Crystal, Space group, Case, Functional, Remark, Result, expt.
rhombohedral Sb, R-3m, "neutral point defect H_i, cell size N_atoms = 32", GGA-PBEsol, -, density of states within about 0.4 eV of the Fermi energy 0.281 states/eV per atom, -
ordered In0.5Ga0.5S, P63mc, "sheet, 2 layers thick", r2SCAN+D4, -, computed band gap E_g 1.86 eV, -
WC-type NbN, -, "neutral point defect B_i, (0001)-oriented, in-plane biaxial strain of -0.8%, supercell size 36 atoms", GGA-PBE, doubtful, density of states within about 0.4 eV of the Fermi energy 0.206 states/eV per atom, -
Au6AsPS6, R3, -, GGA-PBEsol, -, harmonic average of the effective mass of holes over crystal directions 0.918 m_0; Hill-averaged shear modulus G_H 10.52 GPa; VRH-averaged elastic modulus E 28.72 GPa; highest zone-center phonon frequency of the computed cell 410.3 cm^-1; ΔH_mix relative to Au3AsS3 (R3c) and Au3PS3 (R3c) 0.770 meV/atom; ν (Hill average) 0.365, -
CrN, I4/mmm, "point defect O_N, 1 out of 16", GGA-PBEsol, doubtful, density of states within about 0.4 eV of the Fermi energy 0.630 states/eV per atom; degree of spin polarisation around E_F 0.69 %, -
ordered Hf0.4Ti0.6N, I4/mmm, "neutral point defect V_N (next to 1 Hf and 5 Ti), supercell size: 50 atoms, reference: pure elements", PET-OMAD-S (machine-learned potential), -, E_form 2.78 eV, -
Hf2Zr4CN5, P3m1, "neutral point defect V_N (site 5 of 5), supercell size: 36 atoms, reference: pure elements", GGA-PBEsol, doubtful, E_form 3.36 eV, -
skippenite (Bi2Se2Te), R-3m, "sheet, 3 layers thick", PBE+D3(BJ), -, EA 4.80 eV, -
TaAl, -, "(110) film, about 12 Å thick ({100} on the underlying cubic axes), with Co for the outermost Al", GGA-PBEsol, -, ⟨d_NN⟩ 2.635 Å; thickness t measured between outermost atomic centres 9.756 Å; nearest-neighbor distance between a substituted site and the rest of the film 2.461 Å, -
Na4InVO6, Cm, -, GGA-PBEsol, -, formation energy per atom -1.92 eV per atom, -
NbSe2, P63/mmc, "sheet, 3 layers thick", RPBE, -, computed band gap E_g 0.00 eV, "bulk NbSe2 (P63/mmc): band gap 0 eV (a metal, no gap)"
(0 1 0)-oriented ordered Ta0.5Nb0.5As0.5P0.5 surface, Imm2, film thickness 3.4 Å, optB88-vdW, -, EA 5.11 eV, -
CdCl2-type CoCl2, -, "sheet, 2 layers thick", LDA+U, -, net magnetic moment μ 1.00 μ_B/atom, -
IrCoCdSi, P4mm, -, PET-OMat-S (machine-learned potential), -, min. optical phonon freq. at Γ (imag. as negative) 83.51 cm^-1, -
(1 1 0)-oriented Mn2ZnAl surface, P4/mmm, film thickness 5.7 Å, GGA-PBEsol, -, density of states within about 0.2 eV of the Fermi energy 0.803 states/eV per atom; degree of spin polarisation around E_F -27.63 %; largest single-site spin moment (m_max) 3.070 μB, -
In2GaAl3N6, Cm, "point defect O_N (next to 3 Al and 1 In), 1 out of 18", GGA-PBEsol, -, a-axis lattice constant 12.08 Å; unit-cell parameter b 3.246 Å; unit-cell edge length c 7.722 Å; average of the 4 shortest interatomic distances from the doping site 2.040 Å; volume change per atom 0.718 %, -